{"compound": "gas-phase reaction AlH(CH3)I → Al(CH3)I + H", "method": "optB88-vdW//PBE0-D3(BJ)", "remark": "not checked against measurements", "reaction enthalpy at 298 K [kJ/mol]": 333.8}
{"compound": "gas-phase reaction SiBr(CH3)3 → C2H6 + SiBrCH3", "method": "optB88-vdW//PBE0-D3(BJ)", "remark": "not checked against measurements", "reaction enthalpy at 298 K [kJ/mol]": 225.1}
{"compound": "gas-phase protolysis Cu(iPr-amd) + HCOOH → Cu(HCOO) + HiPr-amd", "system": "HiPr-amd: N,N'-diisopropylacetamidine, iPr-amd: N,N'-diisopropylacetamidinate", "method": "ωB97M-V//ωB97X-D3(BJ)", "remark": "this method missed its lab check on transition metals' reaction enthalpies", "reaction enthalpy at 298 K [kJ/mol]": -30.0, "Gibbs energy of reaction at 100 °C and 1 bar [kJ/mol]": -31.9, "Gibbs energy of reaction at 200 °C and 1 bar [kJ/mol]": -32.8, "Gibbs energy of reaction at 300 °C and 1 bar [kJ/mol]": -33.7, "Gibbs energy of reaction at 400 °C and 1 bar [kJ/mol]": -34.7}
{"compound": "gas-phase reaction Si(OMe)4 + H2S → Si(OMe)3(SH) + MeOH", "method": "r2SCAN-D4//PBE0-D3(BJ)", "remark": "not checked against measurements", "reaction enthalpy at 298 K [kJ/mol]": 55.4}
{"compound": "the gas-phase reaction BH2OCH(CH2N(CH3)2)(CH3) → CH3N(CH3)CH2CHCH2 + BH2OH", "method": "CCSD(T)//PBE0-D3(BJ)", "remark": "not checked against measurements", "reaction enthalpy at 298 K [kJ/mol]": 112.7}
{"compound": "gas-phase reaction CH3CHNCH3 → CH3CHNCH2 + H", "method": "ωB97M(2)//PBE0-D3(BJ)", "remark": "not checked against measurements", "reaction enthalpy at 298 K [kJ/mol]": 375.5}
{"compound": "gas-phase reaction Cu(hfac) + H2O → Cu(OH) + Hhfac", "system": "hfac: hexafluoroacetylacetonato", "method": "ωB97M(2)//PBE0-D3(BJ)", "remark": "not checked against measurements", "reaction enthalpy at 298 K [kJ/mol]": 139.1}
{"compound": "gas-phase reaction Y(OEt)3 + NH3 → Y(NH2)(OEt)2 + EtOH", "method": "ωB97M(2)//PBE0-D3(BJ)", "remark": "not checked against measurements", "reaction enthalpy at 298 K [kJ/mol]": 81.2}
{"compound": "gas-phase reaction SiF(CH3)3 → SiF(CH2)(CH3) + CH4", "method": "CCSD(T)//PBE0-D3(BJ)", "remark": "not checked against measurements", "reaction enthalpy at 298 K [kJ/mol]": 235.4}
{"compound": "gas-phase reaction WOBr2 → WOBr + Br", "method": "ωB97M-V//PBE0-D3(BJ)", "remark": "not checked against measurements; a ground state's spin is unsure", "reaction enthalpy at 298 K [kJ/mol]": 380.5}
{"compound": "gas-phase reaction SiH3CH3 → SiHCH3 + H2", "method": "ωB97M-V//PBE0-D3(BJ)", "remark": "not checked against measurements", "reaction enthalpy at 298 K [kJ/mol]": 233.0}
{"compound": "the gas-phase reaction Zr(NiPr2)4 → Zr(NHiPr)(NiPr2)3 + propene", "method": "ωB97M(2)//PBE0-D3(BJ)", "remark": "not checked against measurements", "reaction enthalpy at 298 K [kJ/mol]": 32.0}
{"compound": "gas-phase reaction Al(N(CH3)2)2(hfac) → AlH(N(CH3)2)(hfac) + CH3NCH2", "system": "hfac: hexafluoroacetylacetonate", "method": "RPBE//PBE0-D3(BJ)", "remark": "not checked against measurements", "reaction enthalpy at 298 K [kJ/mol]": 120.2}
{"compound": "gas-phase reaction Hf(CH3O)(MeCp)2(CH3) + cyclo[NHSiH2NHSiH2] → Hf(cyclo[NSiH2NHSiH2])(CH3O)(MeCp)2 + CH4", "system": "second reactant: a molecular model of a silazane ring of two Si; surface modeled: silicon nitride", "method": "PW6B95-D3(BJ)//ωB97X-D3(BJ)", "remark": "not checked against measurements; a structure keeps a stray imaginary mode", "reaction enthalpy at 298 K [kJ/mol]": -133.6}
{"compound": "the gas-phase reaction MoCpMe(CO)3 + H2 → MoCpH(CO)3 + CH4", "method": "ωB97M-V//PBE0-D3(BJ)", "remark": "not checked against measurements", "reaction enthalpy at 298 K [kJ/mol]": -94.9, "Gibbs energy of reaction at 298 K and 1 bar [kJ/mol]": -105, "Gibbs energy of reaction at 500 K and 1 bar [kJ/mol]": -111, "Gibbs energy of reaction at 700 K and 1 bar [kJ/mol]": -116}
{"compound": "gas-phase reaction HCl + SiF(OSiH3)3 → HF + SiCl(OSiH3)3", "system": "second reactant: a molecular model of a fluoride; surface modeled: silica", "method": "PBE0-D3(BJ)//ωB97X-D3(BJ)", "remark": "not checked against measurements", "reaction enthalpy at 298 K [kJ/mol]": 46.4}
{"compound": "vapor-phase ligand redistribution ScCl3 + Al(N(CH3)2)3 → Sc(N(CH3)2)Cl2 + Al(N(CH3)2)2Cl", "method": "r2SCAN-D4//ωB97X-D3(BJ)", "remark": "not checked against measurements", "reaction enthalpy at 298 K [kJ/mol]": -4.3}
{"compound": "the gas-phase reaction cyclo[C(CH3)(SiH3)CHCHCHCH] → MeCp + SiH3", "method": "r2SCAN-D4//PBE0-D3(BJ)", "reaction enthalpy at 298 K [kJ/mol]": 246.9}
{"compound": "the gas-phase reaction Ta(NEtMe)5 → TaH(NEtMe)4 + MeN=CHMe", "method": "r2SCAN-D4//PBE0-D3(BJ)", "remark": "not checked against measurements", "reaction enthalpy at 298 K [kJ/mol]": 137.6}
{"compound": "gas-phase reaction Ru(C6H6)(tmm) → Ru(tmm) + C6H6", "system": "tmm: trimethylenemethane", "method": "RPBE//PBE0-D3(BJ)", "remark": "not checked against measurements", "reaction enthalpy at 298 K [kJ/mol]": 223.7}
{"compound": "gas-phase protolysis Mo(CH2CHCH2)Cp(CO)2 + HI → Mo(CH2CHCH2)I(CO)2 + CpH", "method": "PW6B95-D3(BJ)//ωB97X-D3(BJ)", "remark": "the same calculation in ωB97M-V missed its lab check on transition metals' reaction enthalpies", "reaction enthalpy at 298 K [kJ/mol]": 102.7}
{"compound": "gas-phase reaction NiCl2 + SiH4 → NiHCl + SiH3Cl", "method": "ωB97M-V//PBE0-D3(BJ)", "remark": "not checked against measurements; the program warned about an electronic state", "reaction enthalpy at 298 K [kJ/mol]": 59.2, "Gibbs energy of reaction at 298 K and 1 bar [kJ/mol]": 50, "Gibbs energy of reaction at 500 K and 1 bar [kJ/mol]": 43, "Gibbs energy of reaction at 700 K and 1 bar [kJ/mol]": 35}
{"compound": "the gas-phase reaction CoCp(CO)2 + H2 → CoH(CO)2 + CpH", "method": "ωB97M(2)//PBE0-D3(BJ)", "remark": "not checked against measurements; far from the other functionals; a ground state's spin is unsure", "reaction enthalpy at 298 K [kJ/mol]": 407.8}
{"compound": "gas-phase reaction CH3C(NH)NH2 → NH2CNH + CH3", "method": "ωB97M-V//PBE0-D3(BJ)", "remark": "not checked against measurements", "reaction enthalpy at 298 K [kJ/mol]": 380.7}